{"compound": "strontium barium lead sulfide SrBaPb2S6", "space_group": "No. 121", "system": "at 3 GPa", "method": "DFT (r2SCAN)", "remark": "doubtful", "mean density of states in a window of roughly ±0.2 eV centred on EF [states/eV per atom]": 0.076}